AuNi3 (R-3m); PBEsol; E_form: 0.2 eV per atom
Cd3HgZn2S6 (Cm), +2.4% uniaxial strain along [100]; PBE; CBM effective mass: 0.11 m_0